Calculated properties

NbZr4C4 in I4/m
functional: r²SCAN
E_f: -0.85 eV/atom